DFT results

Cs4BaU3O12 in Im-3m by DFT (r2SCAN) => density 7.17 g/cc, E_compound − E_competing phases 38 meV per atom, cohesive energy 5.74 eV per atom
CsHgLiS2 in I-4m2, #119 by DFT (r2SCAN) => volume 26.0 Å3/atom
GeMnZn in P4/nmm, #129 by DFT (r2SCAN) => highest magnetic moment on any atom 3.95 μ_B, saturation magnetic polarisation J_s 0.00 T, spin polarization ratio at the Fermi energy (absolute value) 0.0 %, lowest energy among non-FM spin configurations, referenced to FM -219 meV per magnetic atom
silver gallium selenide (AgGaSe2) in P3221, #154 by hybrid DFT (HSE06) => calculated E_g^dir 1.65 eV [measured: AgGaSe2 (chalcopyrite, I-42d): band gap = 1.8 eV (298 K, direct)]
Ca(BH4)2 in C2 by DFT (r2SCAN) => volume 9.1 Å3/atom
BeCN2 in I-4m2, #119 by DFT (PBE) => calculated band gap E_g 3.68 eV
As4BaCu2 in Fddd, #70 by r²SCAN+rVV10 => volume 21.9 Å3/atom
As3BiSi6 in P-3m1, #164 by hybrid DFT (HSE06) => calculated band gap E_g 0.00 eV